| formula | symmetry | system | theory | remark | result |
|---|---|---|---|---|---|
| FrK3Cl4 | Cmmm | - | DFT-HSE06 | - | calculated maximum gap around the Fermi energy 5.919 eV; calculated energy of the lowest unoccupied state relative to the highest occupied state 5.919 eV |
| WMo2SSe5 | Cm | sheet, 1 layer | TASK | doubtful | electron affinity χ 3.7 eV |
| Mg2Si | P-62m | (10-10) surface, 12.2 Å film | r2SCAN+rVV10 | - | near-Fermi-level density of states (DOS, window half-width ≈ 0.2 eV) 0.224 states/eV per atom |
| FeNi5B6 | Amm2 | neutral boron vacancy (site 2 of 4), calculated in a cell of 36 atoms | BEEF-vdW | - | near-Fermi-level density of states (DOS, window half-width ≈ 0.4 eV) 0.403 states/eV per atom; spin polarisation of the electronic states near the Fermi level -7.80 %; net spin magnetization integrated over the cell 3.053 μ_B; maximum local spin moment 1.073 μ_B |